Calculated properties

Within PBEsol, SiGe [Pm] is found to have a mean distance from the Si site to its 4 nearest neighbours of 2.390 Å.